First-principles data

* MgO, Nb_Mg, net spin moment: 2 μB for charge +1, 3 μB for charge 0: HSE06 + one-dimensional multiphonon theory (remark: the carrier changes its orbital on the way; other routes probably dominate; such values missed their lab check badly, and real capture can be far faster) σn (direct multiphonon, 300 K, q = +1) 1.9e-20 cm², σn (direct multiphonon, 150 K, q = +1) 3.4e-20 cm², σn (direct multiphonon, 450 K, q = +1) 1.5e-20 cm², direct multiphonon rate coefficient for electron capture at T = 300 K into the defect with initial charge q = +1 3.7e-13 cm³/s, Ea of the electron capture cross section around 300 K, defect initially in charge state +1 -0.02 eV
* GaN, V_Ga–Cd_Ga, net spin moment: 3 μB for charge -1, 2 μB for charge -2: r²SCAN + one-dimensional multiphonon theory with HSE06 coupling (remark: the spin is unsure; the pair isn't bound at some charges; the carrier moves to other atoms on the way, and a lower barrier may exist; such values missed their lab check badly, and real capture can be far faster) σn (direct multiphonon, 300 K, q = -1) 7.6e-24 cm²
* GaP, Sb_Ga, net spin moment: 0 μB for charge 0, 1 μB for charge -1: DD-r²SCAN + one-dimensional multiphonon theory with HSE06 coupling (remark: from an extrapolated curve; such values missed their lab check badly, and real capture can be far faster) σn (direct multiphonon, 300 K, q = 0) 8.3e-15 cm²
* 4H-SiC, V_Si–B_C, on the C h site and the Si h site, net spin polarization 0 μB in the +1 charge state and 1 μB in the 0 charge state: HISS + one-dimensional multiphonon theory with HSE06 coupling (remark: one charge is never the lowest (negative U); the same atoms are lower as another defect; the spin is unsure; it has rearranged away from the named sites; the carrier changes its orbital on the way; from an extrapolated curve; such values missed their lab check badly, and real capture can be far faster) σn (direct multiphonon, 300 K, q = +1) 4.6e-15 cm²
* monoclinic InGaZnO₄ [P2/m], Si_Ga–N_O, ordered cations, at the O site with nearest neighbours 2 Ga + 2 Zn (d_avg = 2.03 Å), spin moment 1 μB in the +3 charge state and 0 μB in the +2 charge state: DD-r²SCAN + one-dimensional multiphonon theory with HSE06 coupling (remark: the pair isn't bound at some charges; the carrier changes its orbital on the way; from an extrapolated curve; the repulsion is overstated; such values missed their lab check badly, and real capture can be far faster) hole capture cross-section σp at 300 K via direct multiphonon emission, defect charge q = +2 before capture 4.9e-21 cm²
* AlN, Hf_Al, net spin moment: 0 μB for charge +1, 1 μB for charge 0: r²SCAN + one-dimensional multiphonon theory with HSE06 coupling (remark: such values missed their lab check badly, and real capture can be far faster) σn (direct multiphonon, 300 K, q = +1) 3.9e-14 cm²
* ZnO, As_O, net spin moment: 1 μB for charge +4, 0 μB for charge +3: HISS + one-dimensional multiphonon theory with HSE06 coupling (remark: it has rearranged away from the named sites; one charge is never the lowest (negative U); the same atoms are lower as another defect; an unsure charge correction; from an extrapolated curve; other routes probably dominate; such values missed their lab check badly, and real capture can be far faster) σn (direct multiphonon, 300 K, q = +4) 2.4e-20 cm²
* bixbyite In₂O₃ [Ia3̄], Hᵢ–C_O, net spin moment: 1 μB for charge 0, 0 μB for charge -1: DD-r²SCAN + one-dimensional multiphonon theory with HSE06 coupling (remark: one charge is never the lowest (negative U); the carrier changes its orbital on the way; such values missed their lab check badly, and real capture can be far faster) σn (direct multiphonon, 300 K, q = 0) 1.2e-16 cm²
* monoclinic HfO₂ [P2₁/c], V_O–Ba_Hf, 3-fold Hf-coordinated O site, mean distance 2.08 Å, total magnetic moment 1 μB for q = +1 and 0 μB for q = 0: HISS + one-dimensional multiphonon theory with HSE06 coupling (remark: one charge is never the lowest (negative U); the host also self-traps holes; near or past the s-wave limit, so it only shows fast capture; such values missed their lab check badly, and real capture can be far faster) hole capture cross-section σp at 300 K via direct multiphonon emission, defect charge q = 0 before capture 7.4e-14 cm²
* h-BN [P6₃/mmc], C_N, net spin moment: 1 μB for charge 0, 0 μB for charge -1: HISS + one-dimensional multiphonon theory with HSE06 coupling (remark: other routes probably dominate; such values missed their lab check badly, and real capture can be far faster) hole capture cross-section σp at 300 K via direct multiphonon emission, defect charge q = -1 before capture 2.5e-22 cm²
* β-Si₃N₄ [P6₃/m], C_Si–C_Si, spin magnetic moments of 0 and 1 μB in charge states -2 and -3, respectively, metastable in charge state -2: HISS + one-dimensional multiphonon theory with HSE06 coupling (remark: it has rearranged away from the named sites; one charge is never the lowest (negative U); the carrier changes its orbital on the way; one vibration describes it poorly; from an extrapolated curve; the repulsion is overstated; such values missed their lab check badly, and real capture can be far faster) σn (direct multiphonon, 300 K, q = -2) 5.4e-22 cm²
* rutile GeO2 [P42/mnm], N on O's site, net spin 0 μB at charge +5 and 1 μB at charge +4, in a metastable form at charge +4: DD-r²SCAN + one-dimensional multiphonon theory with HSE06 coupling (remark: it has rearranged away from the named sites; the same atoms are lower as another defect; an unsure charge correction; from an extrapolated curve; near or past the s-wave limit, so it only shows fast capture; such values missed their lab check badly, and real capture can be far faster) σn (direct multiphonon, 300 K, q = +5) 9e-12 cm²
* zinc-blende InP [F-43m], Rh on In's site, net spin 1 μB at charge +1 and 2 μB at charge 0: HSE06 + one-dimensional multiphonon theory (remark: the spin is unsure; from an extrapolated curve; such values missed their lab check badly, and real capture can be far faster) hole capture cross-section σp at 300 K via direct multiphonon emission, defect charge q = 0 before capture 2.2e-16 cm², hole capture cross-section σp at 150 K via direct multiphonon emission, defect charge q = 0 before capture 2.2e-17 cm², hole capture cross-section σp at 450 K via direct multiphonon emission, defect charge q = 0 before capture 7.4e-16 cm², Cp (300 K, direct multiphonon capture, defect charge q = 0 before capture) 3.1e-09 cm³/s, Ea(σp) near 300 K, q = 0 before capture 0.09 eV
* beta-Ga₂O₃, Bi_Ga, 6-fold O-coordinated Ga site, mean distance 2.00 Å, total magnetic moment 1 μB for q = +1 and 0 μB for q = 0: HSE06 + one-dimensional multiphonon theory (remark: from an extrapolated curve; other routes probably dominate; such values missed their lab check badly, and real capture can be far faster) σn (direct multiphonon, 300 K, q = +1) 6.1e-16 cm², σn (direct multiphonon, 150 K, q = +1) 3.9e-16 cm², σn (direct multiphonon, 450 K, q = +1) 1.4e-15 cm², direct multiphonon rate coefficient for electron capture at T = 300 K into the defect with initial charge q = +1 1.4e-08 cm³/s, Ea of the electron capture cross section around 300 K, defect initially in charge state +1 0.04 eV
* diamond cubic Si [Fd-3m], interstitial F next to interstitial O, net spin 0 μB at charge +1 and 1 μB at charge 0: r²SCAN + one-dimensional multiphonon theory with HSE06 coupling (remark: one charge is never the lowest (negative U); from an extrapolated curve; near or past the s-wave limit, so it only shows fast capture; such values missed their lab check badly, and real capture can be far faster) σn (direct multiphonon, 300 K, q = +1) 4.5e-14 cm²
* rutile (TiO₂), Au_Ti, spin magnetic moments of 1 and 0 μB in charge states -2 and -3, respectively, metastable in charge state -2: HSE06 + one-dimensional multiphonon theory (remark: depends on the cell's size; a lower state was found; such values missed their lab check badly, and real capture can be far faster) σn (direct multiphonon, 300 K, q = -2) 9.9e-16 cm², σn (direct multiphonon, 150 K, q = -2) 1.2e-15 cm², σn (direct multiphonon, 450 K, q = -2) 8.9e-16 cm², direct multiphonon rate coefficient for electron capture at T = 300 K into the defect with initial charge q = -2 1.2e-08 cm³/s, Ea of the electron capture cross section around 300 K, defect initially in charge state -2 -0.01 eV
* ordered Hf₀.₅Zr₀.₅O₂ [Pc], La_Hf, net spin moment: 2 μB for charge +1, 1 μB for charge 0: HISS + one-dimensional multiphonon theory with HSE06 coupling (remark: the same atoms are lower as another defect; the host also self-traps holes; from an extrapolated curve; near or past the s-wave limit, so it only shows fast capture; such values missed their lab check badly, and real capture can be far faster) hole capture cross-section σp at 300 K via direct multiphonon emission, defect charge q = 0 before capture 2.8e-14 cm²
* zinc-blende GaAs [F-43m], Cl on As's site, net spin 0 μB at charge +2 and 1 μB at charge +1: HISS + one-dimensional multiphonon theory with HSE06 coupling (remark: one charge is never the lowest (negative U); near or past the s-wave limit, so it only shows fast capture; such values missed their lab check badly, and real capture can be far faster) σn (direct multiphonon, 300 K, q = +2) 1.2e-12 cm²
* sphalerite (ZnS), Ge_Zn, net spin moment: 0 μB for charge +2, 1 μB for charge +1: HISS + one-dimensional multiphonon theory with HSE06 coupling (remark: from an extrapolated curve; other routes probably dominate; such values missed their lab check badly, and real capture can be far faster) σn (direct multiphonon, 300 K, q = +2) 2.3e-16 cm²
* ZnSe, Au_Zn, net spin moment: 1 μB for charge 0, 0 μB for charge -1: HSE06 + one-dimensional multiphonon theory (remark: from an extrapolated curve; other routes probably dominate; such values missed their lab check badly, and real capture can be far faster) hole capture cross-section σp at 300 K via direct multiphonon emission, defect charge q = -1 before capture 7.5e-18 cm², hole capture cross-section σp at 150 K via direct multiphonon emission, defect charge q = -1 before capture 9.3e-20 cm², hole capture cross-section σp at 450 K via direct multiphonon emission, defect charge q = -1 before capture 9.5e-17 cm², Cp (300 K, direct multiphonon capture, defect charge q = -1 before capture) 9.1e-11 cm³/s, Ea(σp) near 300 K, q = -1 before capture 0.17 eV
* hexagonal La2O3 [P-3m1], C on O's site, net spin 2 μB at charge +2 and 1 μB at charge +1: r²SCAN + one-dimensional multiphonon theory with HSE06 coupling (remark: one charge is never the lowest (negative U); the host also self-traps holes; such values missed their lab check badly, and real capture can be far faster) hole capture cross-section σp at 300 K via direct multiphonon emission, defect charge q = +1 before capture 7.7e-23 cm²
* tetragonal SrTiO3 [I4/mcm], Os on Ti's site, net spin 1 μB at charge +3 and 2 μB at charge +2: r²SCAN + one-dimensional multiphonon theory with HSE06 coupling (remark: the carrier changes its orbital on the way; depends on the cell's size; may include a distortion of the host itself; from an extrapolated curve; other routes probably dominate; such values missed their lab check badly, and real capture can be far faster) σn (direct multiphonon, 300 K, q = +3) 7.5e-18 cm²
* quartz (SiO₂) [P3₂21], F_O–C_O, spin magnetic moments of 1 and 0 μB in charge states +2 and +1, respectively, metastable in charge state +1: r²SCAN + one-dimensional multiphonon theory with HSE06 coupling (remark: one charge is never the lowest (negative U); a lower electronic state was found; the pair isn't bound at some charges; one vibration describes it poorly; other routes probably dominate; such values missed their lab check badly, and real capture can be far faster) σn (direct multiphonon, 300 K, q = +2) 7.5e-23 cm²
* zinc-blende CdTe [F-43m], F on Te's site, net spin 1 μB at charge 0 and 0 μB at charge -1: HISS + one-dimensional multiphonon theory with HSE06 coupling (remark: one charge is never the lowest (negative U); it has rearranged away from the named sites; one vibration describes it poorly; such values missed their lab check badly, and real capture can be far faster) σn (direct multiphonon, 300 K, q = 0) 7.5e-14 cm²